[r2SCAN on r2SCAN+rVV10 geometries] low-cristobalite SiO2 (101) facet terminated by single silanols at 4.9/nm², C atom (in C7H9Mn; bonded to 3 C and Mn) of the adsorbed product of the step O-H* + Mn(EtCp)2 → O-Mn(EtCp)* + EtCpH, coverage 0.61 per nm² (remark: the product may have lower forms): ground-state Bader charge of C = -0.12 e, Bader charge of C with the core hole (hole charge included) = -1.22 e, core-hole-induced increase in the adsorbate's Bader electron count (overestimates CT) = 0.12
[r2SCAN+rVV10] Au(100) surface carrying 8.9 adsorbed fluorine atoms per nm², with no termination before adsorption, reaction HF(g) → F(surface) + 1/2 H2(g), 1.34 nm² cell (remark: this method missed its lab check; a rebuilt layer, which a real surface needn't reach): mean reaction energy between zero coverage and this coverage = 0.83 eV